LDA gives SnPbPF (Amm2) a ΔHf of -0.6 eV per atom.

PET-OMAD-S (machine-learned potential) gives AlInN₂ (Cm) a ΔHf of -0.7 eV per atom.